Calculated properties

| Formula | Symmetry | Case | Method | Isotropic surface stress f (tensile positive) [N/m] |
|---|---|---|---|---|
| tetragonal CuSi2Ti | No. 129 | (100)-oriented surface, top layer CuSi2Ti, then CuSi2Ti | r2SCAN | 1.2 |
| rhombohedral GeInTe3 | No. 148 | (10-17)-oriented surface, top layer Te, then Te (out of GeTe), Ge (out of GeTe), In, Te and Te | r2SCAN+rVV10 | 0.3 |
| K2Hg7 | P-3m1 | (10-10) surface, ending in half a plane of Hg over 2 Hg | r2SCAN | 0.2 |
| hexagonal Li2Pt | No. 191 | (10-11)-oriented surface, top layer Li, then Pt | r2SCAN | 1.2 |
| Hf2ZrC3 | P-3m1 | (10-10) surface, ending in half a plane of ZrC over HfC | r2SCAN | -0.7 |
| monoclinic Cs3SbS4·H2O | No. 14 | (001)-oriented surface, top layer Cs, then S | r2SCAN+rVV10 | 0.1 |
| rhombohedral PtSe | No. 166 | (01-111)-oriented surface, top layer Se (out of PtSe), then PtSe, PtSe, Pt (out of PtSe) and PtSe | r2SCAN+rVV10 | 0.6 |
| tetragonal AsCuSiZr | No. 129 | (102)-oriented surface, top layer CuSi, then Zr | r2SCAN | 0.9 |
| orthorhombic platinum digermanide | No. 58 | (110)-oriented surface, top layer Ge, then Ge and 2 Pt | r2SCAN | -0.2 |
| orthorhombic MnO8TaV2 | No. 65 | (100)-oriented surface, top layer 2 O, then MnTaV2O4 | r2SCAN | 4.0 |
| YAgSn2Se4 | P2/m | (100) surface, ending in half a plane of AgSn over 2 Se | r2SCAN+rVV10 | 0.0 |
| monoclinic Hf2Te | No. 12 | (100)-oriented surface, top layer Hf2Te, then Te | r2SCAN | -0.2 |
| monoclinic Cu2S5Sr2Zr | No. 12 | (10-1)-oriented surface, top layer Cu, then S | r2SCAN | 0.2 |
| tetragonal Ga2GeSe | No. 122 | (110)-oriented surface, top layer Ga, then GeSe | r2SCAN | 0.6 |
| Sr2Ge3O8 | C2/m | (31-1) surface, ending in O over O and Ge | r2SCAN | 0.7 |
| chalcopyrite copper gallium disulfide | - | (110)-oriented surface, top layer CuGaS2, then CuGaS2 | r2SCAN | 0.4 |
| Mo2N | P63/mmc | (0001) surface, ending in half a plane of N over Mo | r2SCAN | -1.2 |
| cubic Cr4GeS8 | No. 216 | (110)-oriented surface, top layer S (out of CrS2), then CrS (out of CrS2) and Cr2GeS4 | r2SCAN | 0.6 |
| cubic manganese metal | No. 213 | (110)-oriented surface, top layer half a layer of Mn, then Mn | r2SCAN | 0.3 |
| rhombohedral Cr6LaS8 | No. 148 | (11-20)-oriented surface, top layer S, then CrS | r2SCAN | 0.9 |
| Ti3P-type SiTa3 | - | (110)-oriented surface, top layer Ta, then Ta and TaSi | r2SCAN | 0.7 |
| tetragonal Au2Ge2Th | No. 139 | (103)-oriented surface, top layer Au, then Ge | r2SCAN | 2.7 |
| tetragonal BiGd2O2 | No. 139 | (101)-oriented surface, top layer Gd, then O | r2SCAN | -0.3 |
| full-Heusler Fe2GaV | - | (100)-oriented surface, top layer half a layer of Fe, then VGa | r2SCAN | 2.0 |